According to PBE+D3, a (11-20) film of ordered Cd0.25Zn0.75S (thickness ≈ 8 Å, indices referred to the ordered cell, Se substituted for the outermost S) has a VBM depth below vacuum of 6.13 eV.
At the r²SCAN level, a sheet of Bi2PV3C6 (remark: doubtful) shows a CBM depth below vacuum of 5.51 eV.
At the BLYP level, titanium(III) nitride (TiN) shows an electronic DOS in a window of about ±0.2 eV centered on the Fermi energy of 0.425 states/eV per atom and a Fermi-surface average of vF of 6.909 10⁵ m/s.
At the r²SCAN level, substitutional phosphorus on the tellurium site (P(Te)) in a sheet of Hf3S2Se2Te2 (substituted fraction x = 1/6) shows a ΔE_sub of 0.77 eV.
At the PET-OMat-S (machine-learned potential) level, a neutral cesium vacancy (V(Cs)) (3-fold site) in Cs5AgSe3 in P31m (vs. pure elements, 27 atoms/cell) shows a defect formation energy of 1.53 eV.
According to GGA-PBEsol, the (11-20) surface of Na2PdC2 in P-3m1 (4.5 Å film) has a surface energy per unit area of 0.42 J m⁻².
At the r²SCAN level, Mo2WO9 in Cmmm (remark: doubtful: the gap is so narrow that the bands may be inverted) shows a conduction-band effective mass of 0.23 mₑ.
According to PBEsol+D3, a neutral Sb vacancy (site 5 of 5) in Ga4AlSb5 in Cm (30-atom cell) (remark: doubtful: the moment doesn't fit the electron count, so bands are partly filled on this k-mesh) has a total spin moment ms of the cell of 0.555 Bohr magnetons and a highest spin magnetic moment among all atomic sites of 0.111 Bohr magnetons.
According to SevenNet-l3i5 (machine-learned potential), Ge3Si2C3 in P3m1 has a ΔHf of 0.36 eV per atom.
At the PET-OMat-S+D3(BJ) (machine-learned potential) level, Mg2CdO3 in I4/mmm shows an average volume per atom of 11.0 Å³ per atom.
At the GGA-PBEsol level, a (010) slab of ordered BaGe0.5Si0.5 in Amm2 (10.0 Å thick) shows a surface energy per unit area of 0.82 J m⁻².
At the r²SCAN level, a neutral selenium vacancy (V(Se)) (site 2 of 3) in a sheet of diantimony triselenide (Sb2Se3) (supercell size: 30 atoms) shows a CBM depth below vacuum of 4.34 eV.
According to GGA-PBEsol, a (010) slab of ordered In0.25Al0.75As in Cm (4.1 Å thick) has a CBM depth below vacuum of 3.77 eV.
At the GGA-PBE level, a (100) slab of BiSbTe3 in Immm (6.8 Å thick) (remark: doubtful) shows an electronic DOS in a window of about ±0.2 eV centered on the Fermi energy of 0.388 states/eV per atom.
At the PET-OMat-S (machine-learned potential) level, a neutral gallium self-interstitial (Ga(i)) in Ga2S2Se in Cc (vs. pure elements, 30 atoms/cell) shows a defect formation energy of 1.36 eV.
At the MACE-MPA-0 (machine-learned potential) level, ordered NiGe0.5Si0.5 in Pmm2 shows a bulk modulus B0 of 157 GPa.
According to RPBE, MoW2Re in Ama2 has a ΔHf of 0.02 eV per atom.
At the GGA-PBE level, AlGa2Nb3N8 in Pm shows a density ρ of 4.672 g cm⁻³, an average nearest-neighbor distance of 1.927 Å, a unit-cell edge length a of 8.127 Å, a b of 3.326 Å, a cell parameter along the c axis of 8.257 Å and a lattice angle β of the conventional cell of 117.5 °.
According to GGA-PBEsol, a (11-20) slab of ordered CdS0.6Se0.4 in R3m (8.4 Å thick) has a CBM depth below vacuum of 4.36 eV.
According to optB88-vdW, MoReS2Te2 in Imm2 has an electronic DOS in a window of about ±0.4 eV centered on the Fermi energy of 0.436 states/eV per atom.
According to HSE06@PBE, a sheet of ordered SnS0.5Se1.5 in Pm (N = 2 layers) has a computed minimum vertical band gap of 1.463 eV.
According to DFT-LDA, a sheet of ordered Sn0.5Ge0.5Se2 in P2/m (N = 2 layers) (remark: doubtful) has a work function Φ of 5.91 eV.
At the r²SCAN level, substitutional lithium on the copper site (Li(Cu)) in θ-CuGa2 (substituted fraction x = 1/8) shows an electronic DOS in a window of about ±0.4 eV centered on the Fermi energy of 0.227 states/eV per atom.
At the optB88-vdW level, the (10-10) surface of hcp Ru in P63/mmc (4.6 Å film) shows a work function Φ of 5.23 eV. In the lab, the (10-10) surface of Ru (P63/mmc) shows a work function of 4.6 eV (single crystal, (10-10) face, recommended from several methods).
At the SevenNet-0 (machine-learned potential) level, a (100) slab of Cd3SeTe2 in I-4m2 (6.8 Å thick) shows a surface energy per unit area of 0.21 J m⁻².
At the GGA-PBEsol level, a neutral indium vacancy (V(In)) in indium monoarsenide (InAs) (supercell size: 32 atoms) (remark: doubtful: the moment doesn't fit the electron count, so bands are partly filled on this k-mesh) shows a total spin moment ms of the cell of 1.449 Bohr magnetons and a highest spin magnetic moment among all atomic sites of 0.087 Bohr magnetons.
According to MEAM (force field), Ni3Pd in Pmmn has an average volume per atom of 12.1 Å³ per atom.
At the DFT-LDA level, Ta5NbW6 in Cm shows an average volume per atom of 16.2 Å³ per atom.
According to GGA-PBEsol, Fe substituting for Ir in CsCl-type IrGa in Pm-3m (1 in 16) has a computed energy gap between occupied and unoccupied states of 0.000 eV.
According to GGA-PBEsol, a (110) slab of TiTaRuCo in P4mm (6.4 Å thick) has an average nearest-neighbor distance of 2.551 Å, a slab thickness between the outermost nuclei of 4.404 Å and a shortest interatomic distance of 2.415 Å.
At the HSE03 level, a sheet of ordered Hf0.5Zr0.5Se2 in P21/m (N = 2 layers) shows a computed minimum vertical band gap of 0.814 eV.
At the PET-MAD-S 1.6 (machine-learned potential) level, Pb substituting for Li (site 2 of 2) in Li2CdSiGe2 in R3m (1 in 8) shows a ΔE_sub of 2.21 eV.